Calculated properties

interface between SiO2 and Si(110), Si dangling bond (backed by three Si, a centre of the Pb family) near the interface, 0.9 Å into the Si from interface 1, total charge 0, reaction: Si• + H2 → Si-H + H; HSE06 (remark: one path at one site in one model; the released atom ends up bonded, not free; this method missed its lab check); ΔEIS vs. DB⁰ + H2(g) 0.30 eV; transition-state energy relative to the isolated neutral dangling bond and gas-phase H2 1.28 eV; final-state energy on the reaction path, measured from the unreacted neutral dangling bond and isolated H2 0.40 eV; reaction energy from isolated reactants to isolated products 1.09 eV
Si dangling bond with two Si and one O back bonds near the interface of Si(001) with a HfO2/SiO2 stack, 0.6 Å into the Si from interface 1, the upper (001) face of Si against SiO2, total charge 0, reaction: Si• + H2 → Si-H + H; HSE06 (remark: one path at one site in one model; the released atom ends up bonded, not free; this method missed its lab check); ΔEIS vs. DB⁰ + H2(g) -0.20 eV; transition-state energy relative to the isolated neutral dangling bond and gas-phase H2 1.02 eV; final-state energy on the reaction path, measured from the unreacted neutral dangling bond and isolated H2 0.29 eV; reaction energy from isolated reactants to isolated products 1.01 eV
N dangling bond (backed by three Ga) near the interface of SiO2 on the polar faces of Al0.25Ga0.75N, 0.9 Å into the Al0.25Ga0.75N from interface 2, the N face, (000-1), of Al0.25Ga0.75N against SiO2, total charge 0, reaction: N• + H2 → N-H + H; HSE06 (remark: one path at one site in one model; not checked against measurements); ΔEIS vs. DB⁰ + H2(g) 0.02 eV; final-state energy on the reaction path, measured from the unreacted neutral dangling bond and isolated H2 -0.40 eV; reaction energy from isolated reactants to isolated products -0.43 eV
a Ge dangling bond (backed by three Ge) near the interface of SiO2 on Ge(001), 1.1 Å into the Ge from interface 2, total charge 0, reaction: Ge• + H2 → Ge-H + H; LC-ωPBE (remark: one path at one site in one model; not checked against measurements); ΔEIS vs. DB⁰ + H2(g) -0.01 eV; transition-state energy relative to the isolated neutral dangling bond and gas-phase H2 1.27 eV; final-state energy on the reaction path, measured from the unreacted neutral dangling bond and isolated H2 1.18 eV; reaction energy from isolated reactants to isolated products 1.18 eV
silicon dangling bond back-bonded to three nitrogen atoms near the interface of Si3N4 on polar GaN faces, 1.0 Å into the amorphous Si3N4 from interface 2, the N face, (000-1), of GaN against Si3N4, total charge 0, reaction: Si• + H2 → Si-H + H; HSE06 (remark: one path at one site in one model; not checked against measurements); ΔEIS vs. DB⁰ + H2(g) 0.19 eV; transition-state energy relative to the isolated neutral dangling bond and gas-phase H2 0.76 eV; reaction energy from isolated reactants to isolated products 0.58 eV
N dangling bond (backed by two Si) near the interface of Si3N4 on the polar faces of Al0.25Ga0.75N, 5.2 Å into the amorphous Si3N4 from interface 1, the metal face, (0001), of Al0.25Ga0.75N against Si3N4, total charge 0, reaction: N• + H2 → N-H + H; r²SCAN (remark: one path at one site in one model; not checked against measurements); ΔEIS vs. DB⁰ + H2(g) 0.39 eV; transition-state energy relative to the isolated neutral dangling bond and gas-phase H2 1.03 eV; final-state energy on the reaction path, measured from the unreacted neutral dangling bond and isolated H2 0.32 eV; reaction energy from isolated reactants to isolated products 0.32 eV
SiO2 on Si0.5Ge0.5(001) strained to the silicon lattice, Si dangling bond (backed by two Si and one Ge, a centre of the Pb family) near the interface, 0.9 Å into the Si0.5Ge0.5 from interface 1, total charge 0, reaction: Si• + H2 → Si-H + H; r2SCAN+rVV10 (remark: one path at one site in one model; the released atom ends up bonded, not free; the reactants have a lower arrangement; the same calculation in HSE06 missed its lab check); ΔEIS vs. DB⁰ + H2(g) 0.04 eV
Ge3≡Ge• dangling bond near the GeO2/Ge(001) interface, 0.9 Å into the Ge from interface 1, total charge 0, reaction: Ge• + H2 → Ge-H + H; r2SCAN+rVV10 (remark: one path at one site in one model; not checked against measurements); ΔEIS vs. DB⁰ + H2(g) -0.01 eV; transition-state energy relative to the isolated neutral dangling bond and gas-phase H2 1.45 eV; reaction energy from isolated reactants to isolated products 1.59 eV
Si₂Ge≡Ge• centre near the SiO2/relaxed Si0.25Ge0.75(001) interface, 1.4 Å into the Si0.25Ge0.75 from interface 1, total charge 0, reaction: Ge• + H2 → Ge-H + H; HSE06 (remark: one path at one site in one model; the released atom ends up bonded, not free; this method missed its lab check); ΔEIS vs. DB⁰ + H2(g) 0.20 eV; transition-state energy relative to the isolated neutral dangling bond and gas-phase H2 1.59 eV; final-state energy on the reaction path, measured from the unreacted neutral dangling bond and isolated H2 0.44 eV; reaction energy from isolated reactants to isolated products 1.47 eV
interface between Si4O5N2 and Si(001), Si dangling bond (backed by three Si, a model of the Pb1 centre) near the interface, 1.0 Å into the Si from interface 2, total charge 0, reaction: Si• + H2 → Si-H + H; LC-ωPBE (remark: one path at one site in one model; the released atom ends up bonded, not free; the same calculation in HSE06 missed its lab check); ΔEIS vs. DB⁰ + H2(g) 0.40 eV; transition-state energy relative to the isolated neutral dangling bond and gas-phase H2 1.53 eV; final-state energy on the reaction path, measured from the unreacted neutral dangling bond and isolated H2 0.92 eV; reaction energy from isolated reactants to isolated products 1.07 eV
Si₂Ge≡Ge• centre near the SiO2/relaxed Si0.75Ge0.25(001) interface, 1.4 Å into the Si0.75Ge0.25 from interface 1, total charge 0, reaction: Ge• + H2 → Ge-H + H; HSE06 (remark: one path at one site in one model; the released atom ends up bonded, not free; an end point may not be fully relaxed; the reactants have a lower arrangement; this method missed its lab check); ΔEIS vs. DB⁰ + H2(g) 0.32 eV
near-interface Si dangling bond (back bonds: 2 N, 1 O) in Si2N2O on Si(001), 3.4 Å into the amorphous Si2N2O from interface 2, total charge 0, reaction: Si• + H2 → Si-H + H; LC-ωPBE (remark: one path at one site in one model; the released atom ends up bonded, not free; an end point may not be fully relaxed; not checked against measurements); ΔEIS vs. DB⁰ + H2(g) 0.35 eV; transition-state energy relative to the isolated neutral dangling bond and gas-phase H2 1.21 eV; reaction energy from isolated reactants to isolated products 0.77 eV
a Si dangling bond (backed by one Ge, one O and one Si) near the interface of HfO2/SiO2 on Si0.5Ge0.5(001) strained to Si, 0.7 Å into the Si0.5Ge0.5 from interface 1, the upper (001) face of Si0.5Ge0.5 against SiO2, total charge 0, reaction: Si• + H2 → Si-H + H; RPBE (remark: one path at one site in one model; the released atom ends up bonded, not free; the same calculation in HSE06 missed its lab check); ΔEIS vs. DB⁰ + H2(g) 0.37 eV; transition-state energy relative to the isolated neutral dangling bond and gas-phase H2 1.18 eV; reaction energy from isolated reactants to isolated products 1.27 eV
C dangling bond back-bonded to three Si atoms near the interface of SiO2 on the polar faces of 4H-SiC (model 3), 0.7 Å into the 4H-SiC from interface 2, the C face, (000-1), of 4H-SiC against SiO2, total charge 0, reaction: C• + H2 → C-H + H; HSE06 (remark: one path at one site in one model; this method missed its lab check); ΔEIS vs. DB⁰ + H2(g) 0.14 eV; transition-state energy relative to the isolated neutral dangling bond and gas-phase H2 0.42 eV; final-state energy on the reaction path, measured from the unreacted neutral dangling bond and isolated H2 0.18 eV; reaction energy from isolated reactants to isolated products 0.04 eV
germanium dangling bond with two Ge neighbors and one O neighbor, near the interface between Ge(001) and Al2O3, 0.9 Å into the Ge from interface 1, the upper (001) face of Ge against Al2O3, total charge 0, reaction: Ge• + H2 → Ge-H + H; RPBE (remark: one path at one site in one model; the released atom ends up bonded, not free; not checked against measurements); ΔEIS vs. DB⁰ + H2(g) 0.35 eV; transition-state energy relative to the isolated neutral dangling bond and gas-phase H2 0.98 eV; reaction energy from isolated reactants to isolated products 1.76 eV
gallium dangling bond back-bonded to three nitrogen atoms near the interface of SiO2 on polar GaN faces, 0.7 Å into the GaN from interface 1, the Ga face, (0001), of GaN against SiO2, total charge 0, reaction: Ga• + H2 → Ga-H + H; HSE06 (remark: one path at one site in one model; the released atom ends up bonded, not free; the reactants have a lower arrangement; not checked against measurements); ΔEIS vs. DB⁰ + H2(g) 0.56 eV
Si3≡Si• dangling bond near the Al2O3/Si(001) interface, 0.5 Å into the Si from interface 2, the lower (001) face of Si against Al2O3, total charge 0, reaction: Si• + H2 → Si-H + H; RPBE (remark: one path at one site in one model; the released atom ends up bonded, not free; the same calculation in HSE06 missed its lab check); ΔEIS vs. DB⁰ + H2(g) 0.41 eV; transition-state energy relative to the isolated neutral dangling bond and gas-phase H2 1.47 eV; final-state energy on the reaction path, measured from the unreacted neutral dangling bond and isolated H2 0.54 eV; reaction energy from isolated reactants to isolated products 1.25 eV
Ga dangling bond back-bonded to three N atoms near the HfO2/GaN(0001) interface, 0.7 Å into the GaN from interface 1, the Ga face, (0001), of GaN against HfO2, total charge 0, reaction: Ga• + H2 → Ga-H + H; LC-ωPBE (remark: one path at one site in one model; the released atom ends up bonded, not free; not checked against measurements); ΔEIS vs. DB⁰ + H2(g) 0.31 eV; reaction energy from isolated reactants to isolated products 0.88 eV
a Si dangling bond (backed by three C) near the interface of Al2O3 on 4H-SiC(0001), 0.8 Å into the 4H-SiC from interface 1, the Si face, (0001), of 4H-SiC against Al2O3, total charge 0, reaction: Si• + H2 → Si-H + H; RPBE (remark: one path at one site in one model; the same calculation in HSE06 missed its lab check); ΔEIS vs. DB⁰ + H2(g) 0.50 eV; transition-state energy relative to the isolated neutral dangling bond and gas-phase H2 1.15 eV; final-state energy on the reaction path, measured from the unreacted neutral dangling bond and isolated H2 1.05 eV; reaction energy from isolated reactants to isolated products 0.88 eV
near-interface N dangling bond back-bonded to three Ga atoms in Al2O3/Al0.25Ga0.75N(0001), 1.0 Å into the Al0.25Ga0.75N from interface 2, the N face, (000-1), of Al0.25Ga0.75N against Al2O3, total charge 0, reaction: N• + H2 → N-H + H; HISS (remark: one path at one site in one model; not checked against measurements); ΔEIS vs. DB⁰ + H2(g) 0.52 eV; final-state energy on the reaction path, measured from the unreacted neutral dangling bond and isolated H2 0.02 eV; reaction energy from isolated reactants to isolated products -0.30 eV
silicon dangling bond with two Si neighbors and one O neighbor, near the interface between Si(001) and HfO2, 0.6 Å into the Si from interface 2, the lower (001) face of Si against HfO2, total charge 0, reaction: Si• + H2 → Si-H + H; r2SCAN+rVV10 (remark: one path at one site in one model; the released atom ends up bonded, not free; the same calculation in HSE06 missed its lab check); ΔEIS vs. DB⁰ + H2(g) 0.09 eV; transition-state energy relative to the isolated neutral dangling bond and gas-phase H2 0.77 eV; final-state energy on the reaction path, measured from the unreacted neutral dangling bond and isolated H2 0.09 eV; reaction energy from isolated reactants to isolated products 1.03 eV